First-principles data

amorphous In-Ga-Zn oxide (In:Ga:Zn = 4:1:1), In atom (with a share of the trapped electrons; neighbours O at 2.10, 2.13, 2.18 and 2.47 Å; H at 2.29 Å; nearest metal In at 3.18 Å; 1.85 Å from the defect) at an O vacancy holding one H (charge -1; as H on metal; the missing O was bonded to 4 In; nearest metals In at 1.9 Å, In at 1.9 Å, In at 2.2 Å, In at 2.7 Å and In at 3.9 Å)
functional: HSE06 ΔSCF on r2SCAN geometries
remark: not checked against measurements; a learned potential made the glass; it may ionize in a larger cell; metals trap two of the electrons, and in HSE06 such forms are almost never as stable as charge +1; without the cell's charged background, about 0.2 eV higher per unit of positive charge
In 3d BE shift vs. mean In BE of the defect-free film: -0.23 eV

product adduct in the gas-phase ligand-exchange reaction of NiCl2 with Zn(C2H5)2 to give Ni(C2H5)Cl and Zn(C2H5)Cl, triplet spin state
functional: ωB97M-V//ωB97X-D3(BJ)
remark: not checked against measurements
H_rel (298 K, separated reactants as zero): -134.5 kJ/mol

Al3Zr in I4/mmm, #139, DO₂₃, stretched along [100] with transverse and shear stresses relaxed
functional: RPBE
remark: the same calculation in r2SCAN missed its lab check; in r2SCAN an instability sets in before the peak
theoretical tensile strength, taken at the first true-stress peak: 18.8 GPa

CHCHCCH(a) → C2H2(a) + CHC(a) at the Al-terminated NiAl(100) surface
functional: harmonic transition-state theory on optB88-vdW//rev-vdW-DF2
remark: the same calculation in rev-vdW-DF2 missed its lab check on barriers
200 °C forward rate constant, log10(k/s⁻¹): -3.7
300 °C forward rate constant, log10(k/s⁻¹): -0.7
400 °C forward rate constant, log10(k/s⁻¹): 1.4
300 °C reverse rate constant per site at unit coverages, log10(k/s⁻¹): -0.5